Q: What does HSE06 (partly with r²SCAN force constants) + T-matrix and Boltzmann transport give for Au on C's site in 4H-SiC [P63mc] (4H polytype, hexagonal (h) C site, charge +1, no free-carrier scattering, 1e20 defects/cm³, averaged over directions) (remark: the same calculation in r2SCAN missed its lab check on dopants that give free carriers; the defect's scattering is probably a little low; from a small supercell, whose images affect the defect strongly)?
A: The lattice thermal conductivity κ_L at 200 K is 98.2 W m-1 K-1, the lattice thermal conductivity κ_L at 400 K is 75.2 W m-1 K-1 and the lattice thermal conductivity κ_L at 600 K is 61.6 W m-1 K-1.